Calculated properties

hybrid DFT (HSE06) run on Ti6PdSe2 (space group P-62m) finished: volume = 16.0 Å³/atom